DFT results

tetragonal Cl₅CuFr₂ (space group #123); HSE; bulk modulus 11 GPa
LiGaSSe (space group I212121); GGA-PBEsol; bulk modulus 42 GPa
hexagonal Ti₃Zn (space group #194); PET-OMat-S (machine-learned potential); bulk modulus 103 GPa
orthorhombic Gd₂GeMn₂Si₅ (space group #38); r²SCAN; bulk modulus 99 GPa
ZnCd4In2S8 (space group I-4m2); GGA-PBEsol; bulk modulus 48 GPa
Cu2Al2Se3S (space group Pm); GGA-PBEsol; bulk modulus 14 GPa
rhombohedral GeSiSn₃ (space group #160); GFN1-xTB (tight binding); bulk modulus 64 GPa
rhombohedral BaCaCuIn (space group #160); GGA-PBEsol; bulk modulus 19 GPa